## CoFe<sub>2</sub>SiO<sub>6</sub> (R3, #146), start: HSE06
G0W0@HSE06 results
G0W0 quasiparticle band gap with an HSE06 starting point: 2.88 eV
smallest direct QP gap between same-spin bands from one-shot GW on HSE06: 3.55 eV
spin splitting of the conduction band edge (HSE06+G0W0): 2.26 eV
VBM spin splitting (G0W0, HSE06 starting point): 0.59 eV

## AgNiF<sub>3</sub> (Cmmm, #65), start: HSE06
G0W0@HSE06 results
G0W0 quasiparticle band gap with an HSE06 starting point: 4.65 eV
smallest direct QP gap between same-spin bands from one-shot GW on HSE06: 4.84 eV
spin splitting of the conduction band edge (HSE06+G0W0): 0.00 eV
VBM spin splitting (G0W0, HSE06 starting point): 0.22 eV

## La2Mn2O3S2 (I4/mmm), start: HSE06
G0W0@HSE06 results
G0W0 quasiparticle band gap with an HSE06 starting point: 3.26 eV
smallest direct QP gap between same-spin bands from one-shot GW on HSE06: 3.70 eV
spin splitting of the conduction band edge (HSE06+G0W0): 0.00 eV
VBM spin splitting (G0W0, HSE06 starting point): 0.00 eV

## MgCoFe<sub>4</sub>O<sub>8</sub> (F-43m, #216), start: HSE06
G0W0@HSE06 results
G0W0 quasiparticle band gap with an HSE06 starting point: 2.59 eV
smallest direct QP gap between same-spin bands from one-shot GW on HSE06: 3.75 eV
spin splitting of the conduction band edge (HSE06+G0W0): 2.18 eV
VBM spin splitting (G0W0, HSE06 starting point): 1.16 eV